Task: estimate the DFT-r2SCAN result for HfMn3Li8 (P3m1) (remark: not the ground state).
Answer: cell volume per atom 16.9 Å^3/atom

Q: What does vdW-DF-cx give for BaLa2Pt (R-3m)?
A: The cell volume per atom is 36.8 Å^3/atom.

Task: estimate the DFT-PBEsol result for Li3MoO3F3 (R3).
Answer: cell volume per atom 10.2 Å^3/atom

Q: What does DFT-PBEsol give for ZrMnIr (Imma) (biaxially strained by +0.75% in the (001) plane)?
A: The cell volume per atom is 15.6 Å^3/atom.